DFT results

WHfO4 [Cmmm], (010) face, 3.5-Å-thick slab
functional: DFT-PBEsol
near-Fermi-level density of states (DOS, window half-width ≈ 0.2 eV): 0.471 states/eV per atom

Re4As6S3 [R3m], Nb_Re center (next to 3 As, 3 Re and 3 S), on 1 of 8 sublattice sites
functional: MACE-MPA-0 (machine-learned potential)
energy of substitution: -0.51 eV

MoTiSi4 [F222], (110) face, 8.2-Å-thick slab
functional: DFT-PBEsol
near-Fermi-level density of states (DOS, window half-width ≈ 0.2 eV): 0.523 states/eV per atom

corundum-type In2O3, (0001) face, 4.9-Å-thick slab
functional: DFT-r2SCAN
mean nearest-neighbor separation: 2.031 Å
film thickness measured between the outermost atomic centers: 3.180 Å
smallest interatomic separation: 1.998 Å